DFT results

| Formula | Space group | Case | Method | Volume [Å³ per atom] |
|---|---|---|---|---|
| Ba2TiPbO6 | P4/mmm | - | SevenNet-0 (machine-learned potential) | 14.8 |
| Pt2PdNiSi4 | Pm | -1% uniaxial strain along [001] | DFT-PBE | 14.5 |
| ordered Zn0.25Cd0.75S | Cm | +1% uniaxial strain along [001] | Stillinger-Weber (force field) | 23.6 |
| Co4FePt3 | I4/mmm | +3% biaxial strain in the (001) plane | DFT-PBEsol | 12.7 |